diamond cubic elemental silicon (Fd-3m), gold on a lattice site adjacent to vanadium at an interstitial site, charge +1, spin 1/2, about C2v symmetry, nucleus: Si with 4 Si at 2.36 to 2.37 Å, 7.07 Å from the atom with the most spin, mean of 2 alike; r2SCAN on HSE06 geometries (remark: the ground state is unsure; may be spin-contaminated; the isotropic part lacks core polarization); ²⁹Si isotropic hyperfine coupling constant 27.7 MHz; axial spin-dipolar term b of the ²⁹Si A-tensor (A∥ = a$_{iso}$ + 2b) 4.39 MHz
4H-carborundum, C$_{\mathrm{Si}}$-Cl$_{\mathrm{C}}$ associate, 4H polytype, charge +2, spin 1/2, on the hexagonal site of Si and the quasi-cubic site of C, about Cs symmetry, nucleus: Si with 4 C at 1.87 to 1.92 Å, 2.8 Å from the atom with the most spin, mean of 2 alike; DD-PBE0 on HSE06 geometries (remark: the isotropic part lacks core polarization); ²⁹Si isotropic hyperfine coupling constant -17.4 MHz; axial spin-dipolar term b of the ²⁹Si A-tensor (A∥ = a$_{iso}$ + 2b) -1.57 MHz
beta-Si3N4 (P63/m), Pd on Si's site, charge 0, spin 1, about C1 symmetry, nucleus: Si with 4 N at 1.68 to 1.74 Å, 3.07 Å from the atom with the most spin; DD-PBE0 on HSE06 geometries (remark: the ground state is unsure; the isotropic part lacks core polarization); ²⁹Si isotropic hyperfine coupling constant 2.57 MHz; axial spin-dipolar term b of the ²⁹Si A-tensor (A∥ = a$_{iso}$ + 2b) -0.54 MHz
sinoite (disilicon dinitride oxide), P$_{\mathrm{Si}}$-P$_{\mathrm{Si}}$ associate, charge -1, spin 1/2, about C1 symmetry, nucleus: Si with 1 O at 1.62 Å and 3 N at 1.71 to 1.74 Å, 2.63 Å from the atom with the most spin; DD-PBE0 on HSE06 geometries (remark: this charge is never the stable one; the isotropic part lacks core polarization); ²⁹Si isotropic hyperfine coupling constant -9.28 MHz; axial spin-dipolar term b of the ²⁹Si A-tensor (A∥ = a$_{iso}$ + 2b) -1.18 MHz
hafnon (hafnium(IV) silicate), F$_{\mathrm{O}}$-P$_{\mathrm{Si}}$ associate, charge -1, spin 1/2, about C1 symmetry, nucleus: Si with 4 O at 1.66 to 1.74 Å and 1 P at 2.45 Å, 2.45 Å from the atom with the most spin; HSE06 (remark: this charge is never the stable one; the isotropic part lacks core polarization); ²⁹Si isotropic hyperfine coupling constant -34.9 MHz; axial spin-dipolar term b of the ²⁹Si A-tensor (A∥ = a$_{iso}$ + 2b) -4.22 MHz
low quartz (silicon(IV) oxide), N$_{\mathrm{O}}$-Na$_{\mathrm{i}}$ associate, charge +1, spin 1/2, about C1 symmetry, nucleus: Si with 3 O at 1.60 to 1.61 Å and 1 N at 1.73 Å, 1.73 Å from the atom with the most spin; r2SCAN on HSE06 geometries (remark: the isotropic part lacks core polarization); ²⁹Si isotropic hyperfine coupling constant 38.2 MHz; axial spin-dipolar term b of the ²⁹Si A-tensor (A∥ = a$_{iso}$ + 2b) -0.66 MHz
θ-aluminum(III) oxide (C2/m), Si$_{\mathrm{Al}}$-V$_{\mathrm{O}}$ associate, charge 0, spin 1/2, on the Al site with 4 O at a mean 1.77 Å and the O site with 3 Al at a mean 1.79 Å, about C1 symmetry, nucleus: Si with 3 O at 1.70 to 1.75 Å and 1 Al at 2.45 Å, part of the defect, 3.27 Å from the atom with the most spin; PBEsol on HSE06 geometries (remark: the isotropic part lacks core polarization); ²⁹Si isotropic hyperfine coupling constant -398 MHz; axial spin-dipolar term b of the ²⁹Si A-tensor (A∥ = a$_{iso}$ + 2b) -19.4 MHz
zinc blende GeSi, Ga$_{\mathrm{Si}}$-H$_{\mathrm{i}}$ associate, an ordered alloy, charge -1, spin 1/2, about Cs symmetry, nucleus: Si with 1 H at 1.58 Å and 3 Ge at 2.37 Å, with the most spin; DD-PBE0 on HSE06 geometries (remark: this charge is never the stable one; probably depends on the cell's size; the isotropic part lacks core polarization); ²⁹Si isotropic hyperfine coupling constant -55.0 MHz; axial spin-dipolar term b of the ²⁹Si A-tensor (A∥ = a$_{iso}$ + 2b) -15.1 MHz
zircon-type ZrSiO$_4$, V$_{\mathrm{Si}}$, charge 0, spin 1, about C1 symmetry, nucleus: Si with 4 O at 1.62 to 1.64 Å, 3.07 Å from the atom with the most spin; PBEsol on HSE06 geometries (remark: a lower, rearranged state exists; the state is in doubt; the isotropic part lacks core polarization); ²⁹Si isotropic hyperfine coupling constant 0.71 MHz; axial spin-dipolar term b of the ²⁹Si A-tensor (A∥ = a$_{iso}$ + 2b) -0.38 MHz